PtAg3 (space group Pm-3m), Al substituting for Ag, 1 in 24; DFT-PBEsol; DOS within ~0.4 eV of E$_{F}$: 0.270 states/eV per atom